{"formula": "tetragonal zircon BiO4V", "sg": "I41/amd, no. 141", "case": "uniaxially strained by +0.75% along [001]", "xc": "PET-OMAD-S+D3(BJ) (machine-learned potential)", "strain-induced change in total energy [meV per atom]": 0.550, "uniaxial stress σ (positive in tension) [GPa]": 1.637}
{"formula": "Br4IIn5", "sg": "C2/m, no. 12", "case": "sheared by +3.6% between the [001] and [010] axes", "xc": "SevenNet-l3i5 (machine-learned potential)", "strain-induced change in total energy [meV per atom]": 1.141, "stress in shear [GPa]": 0.256}
{"formula": "SrSb4O6Br2", "sg": "I4/mmm", "case": "+1.5% biaxial strain in the (001) plane, other dimensions held", "xc": "vdW-DF3-opt1", "strain-induced change in total energy [meV per atom]": 4.753, "avg. in-plane stress (+ = tension) [GPa]": 3.018}
{"formula": "MnFeNi6", "sg": "P4/mmm", "case": "+1.2% shear strain between [110] and [001]", "xc": "MEAM (force field)", "strain-induced change in total energy [meV per atom]": 0.510, "stress in shear [GPa]": 1.209}
{"formula": "Ba2O6SeZn", "sg": "Fm-3m, no. 225", "case": "uniaxially strained by +2.4% along [001]", "xc": "r2SCAN meta-GGA", "strain-induced change in total energy [meV per atom]": 1.250}
{"formula": "Ni2Sc", "sg": "Fd-3m, no. 227", "case": "uniaxially strained by -2% along [001]", "xc": "PET-OMAD-S (machine-learned potential)", "strain-induced change in total energy [meV per atom]": 2.395, "uniaxial stress σ (positive in tension) [GPa]": -2.903}
{"formula": "zinc-blende GaN", "sg": "F-43m", "case": "+1.6% uniaxial strain along [110]", "xc": "PET-OMat-S+D3(BJ) (machine-learned potential)", "strain-induced change in total energy [meV per atom]": 2.622, "uniaxial stress σ (positive in tension) [GPa]": 4.483}
{"formula": "C4H5NO4S", "sg": "P-1, no. 2", "case": "+4.5% equibiaxial strain in (001)", "xc": "r2SCAN+D3(BJ)", "strain-induced change in total energy [meV per atom]": 2.252, "avg. in-plane stress (+ = tension) [GPa]": 0.719}
{"formula": "Al4Ge2NiY2", "sg": "I4/mmm, no. 139", "case": "-2.4% equibiaxial strain in (110)", "xc": "r2SCAN meta-GGA", "strain-induced change in total energy [meV per atom]": 16.46, "avg. in-plane stress (+ = tension) [GPa]": -6.246}
{"formula": "MnPt2Zr", "sg": "Pmmm, no. 47", "case": "-1% equibiaxial strain in (001)", "xc": "PET-OMat-S (machine-learned potential)", "remark": "not the ground state", "strain-induced change in total energy [meV per atom]": 1.728, "avg. in-plane stress (+ = tension) [GPa]": -1.705}
{"formula": "defect chalcopyrite Al2CdSe4", "case": "under biaxial strain of +1.6% in the (001) plane, other dimensions fixed", "xc": "DFT-LDA", "strain-induced change in total energy [meV per atom]": 3.273, "avg. in-plane stress (+ = tension) [GPa]": 1.292}
{"formula": "B4TaW2", "sg": "Immm, no. 71", "case": "sheared by +1.12% between the [100] and [010] axes", "xc": "PET-MAD-S 1.6 (machine-learned potential)", "strain-induced change in total energy [meV per atom]": 0.958, "stress in shear [GPa]": 2.746}
{"formula": "TiPdGe", "sg": "P-62m", "case": "-1% uniaxial strain along [1-100]", "xc": "PET-OMat-S (machine-learned potential)", "strain-induced change in total energy [meV per atom]": 0.587, "uniaxial stress σ (positive in tension) [GPa]": -1.201}
{"formula": "Br5ClGeRb2", "sg": "I4mm, no. 107", "case": "+0.8% equibiaxial strain in (001)", "xc": "PET-MAD-S 1.6 (machine-learned potential)", "strain-induced change in total energy [meV per atom]": 0.203, "avg. in-plane stress (+ = tension) [GPa]": 0.118}
{"formula": "CaFeOTe", "sg": "P21/m, no. 11", "case": "-2% equibiaxial strain in (001)", "xc": "PET-OMat-S (machine-learned potential)", "strain-induced change in total energy [meV per atom]": 7.979, "avg. in-plane stress (+ = tension) [GPa]": -2.944}
{"formula": "Ga2Te5", "sg": "I4/m, no. 87", "case": "uniaxially strained by +3% along [100]", "xc": "r2SCAN meta-GGA", "strain-induced change in total energy [meV per atom]": 3.030, "uniaxial stress σ (positive in tension) [GPa]": 1.042}
{"formula": "In3Pt2", "sg": "P-3m1, no. 164", "case": "uniaxially strained by -3% along [0001]", "xc": "PET-OMAD-S (machine-learned potential)", "strain-induced change in total energy [meV per atom]": 9.865, "uniaxial stress σ (positive in tension) [GPa]": -5.680}
{"formula": "RuTiTaO6", "sg": "P42nm", "case": "-1.5% biaxial strain in the (001) plane, other dimensions held", "xc": "PET-OMat-S (machine-learned potential)", "strain-induced change in total energy [meV per atom]": 7.838, "avg. in-plane stress (+ = tension) [GPa]": -7.832}
{"formula": "Pt3Sc4Zn", "sg": "P4/mmm, no. 123", "case": "+0.8% equibiaxial strain in (001)", "xc": "DFT (PBEsol)", "remark": "doubtful", "strain-induced change in total energy [meV per atom]": 1.345}
{"formula": "Pd3Rh2", "sg": "R-3m, no. 166", "case": "uniaxially strained by +1.6% along [1-100]", "xc": "PET-OMat-S (machine-learned potential)", "strain-induced change in total energy [meV per atom]": 2.243, "uniaxial stress σ (positive in tension) [GPa]": 3.019}
{"formula": "CGaTi3", "sg": "Pm-3m, no. 221", "case": "-3% equibiaxial strain in (001)", "xc": "PET-OMat-S (machine-learned potential)", "strain-induced change in total energy [meV per atom]": 29.29, "avg. in-plane stress (+ = tension) [GPa]": -11.49}
{"formula": "GePt7", "sg": "Fm-3m, no. 225", "case": "uniaxially strained by +1% along [110]", "xc": "GFN1-xTB (tight binding)", "strain-induced change in total energy [meV per atom]": -0.439, "uniaxial stress σ (positive in tension) [GPa]": -0.383}
{"formula": "BaCu2Pt3", "sg": "P6/mmm, no. 191", "case": "uniaxially strained by +2.4% along [0001]", "xc": "PET-OMAD-S (machine-learned potential)", "strain-induced change in total energy [meV per atom]": 5.358, "uniaxial stress σ (positive in tension) [GPa]": 4.033}
{"formula": "cubic perovskite BaO3Ti", "case": "-1.6% equibiaxial strain in (001)", "xc": "rigid-ion Morse (force field)", "strain-induced change in total energy [meV per atom]": 4.496, "avg. in-plane stress (+ = tension) [GPa]": -3.599}
{"formula": "H2Np", "sg": "Fm-3m, no. 225", "case": "+1.6% equibiaxial strain in (001)", "xc": "HSE06 hybrid DFT", "remark": "not the ground state; doubtful: the cells may be in different spin or electronic states, so their differences needn't come from the stated change", "strain-induced change in total energy [meV per atom]": -5.131, "avg. in-plane stress (+ = tension) [GPa]": 0.156}
{"formula": "KO", "sg": "Cmce, no. 64", "case": "uniaxially strained by -1.5% along [100]", "xc": "DFT-LDA", "strain-induced change in total energy [meV per atom]": 0.752, "uniaxial stress σ (positive in tension) [GPa]": -0.911}
{"formula": "Fe3Mn2Ni2", "sg": "I4mm, no. 107", "case": "under biaxial strain of -3% in the (110) plane, other dimensions fixed", "xc": "MACE-MPA-0 (machine-learned potential)", "strain-induced change in total energy [meV per atom]": 24.21, "avg. in-plane stress (+ = tension) [GPa]": -12.40}
{"formula": "Ag2Al2S3Te", "sg": "C2, no. 5", "case": "uniaxially strained by +1.6% along [001]", "xc": "r2SCAN meta-GGA", "strain-induced change in total energy [meV per atom]": 0.712, "uniaxial stress σ (positive in tension) [GPa]": 0.629}
{"formula": "Cu5Ir", "sg": "R32, no. 155", "case": "-1.5% equibiaxial strain in (10-10)", "xc": "PET-MAD-S 1.6 (machine-learned potential)", "strain-induced change in total energy [meV per atom]": 4.840, "avg. in-plane stress (+ = tension) [GPa]": -4.261}
{"formula": "Mn5Ni", "sg": "Amm2, no. 38", "case": "+3% axial strain along [010] at fixed cross-section", "xc": "SevenNet-0 (machine-learned potential)", "strain-induced change in total energy [meV per atom]": 7.847, "uniaxial stress σ (positive in tension) [GPa]": 7.382}
{"formula": "PtS8TiZr2", "sg": "P2/m, no. 10", "case": "uniaxially strained by +3.6% along [010]", "xc": "rev-vdW-DF2", "strain-induced change in total energy [meV per atom]": 10.57, "uniaxial stress σ (positive in tension) [GPa]": 4.597}
{"formula": "HfSe10Sn4", "sg": "P-3m1, no. 164", "case": "+1% equibiaxial strain in (0001)", "xc": "CHGNet 0.3.0+D3(BJ) (machine-learned potential)", "strain-induced change in total energy [meV per atom]": 0.570, "avg. in-plane stress (+ = tension) [GPa]": 0.280}